| Compound | Case | Functional | Remark | Ionisation energy (from the bulk band edge, polarization's positive face) [eV] | Ionisation energy (from the bulk band edge, polarization's negative face) [eV] |
|---|---|---|---|---|---|
| free-standing (011) slab of polar orthorhombic (Pca21) HfO₂ with 6 cation layers | polar axis c, with 3 H2O taken up on each face and 1 × (H⁺ taken off on the positive face and H⁺ added on the negative face) per 37 Å² cell | r2SCAN+rVV10 | the same calculation in HSE06 missed its lab check; some molecules are loosely bound and turn easily; sensitive to the arrangement of H; the k-mesh can miss a band edge | 6.49 | 6.70 |